With PBEsol, we obtain for TiVN₂ [R3̄m, #166] (+2.4% uniaxial strain along [11-20], other dimensions held) a calculated bandgap of 0.00 eV.